## pristine (001) facet of m-HfO2, surface Hf atom (bonded to 6 O; 0.9 Å below the adsorbate-free surface's top heavy atom) beside intact adsorbed SiF4, surface concentration Γ = 0.95 nm⁻²
r2SCAN ΔSCF on r2SCAN+rVV10 geometries results
remark: its lab check passed, but had no case like this; the surface is metastable, as it has a lower form; at best metastable, as a reacted form is lower; a bond of the surface opens; less sure for a transition metal in a compound
Hf 4f7/2 binding energy shift relative to the substrate peak: 0.12 eV
initial-state contribution to the Hf 4f7/2 core-level shift relative to the substrate peak: -0.06 eV
final-state contribution to the Hf 4f7/2 core-level shift relative to the substrate peak: 0.18 eV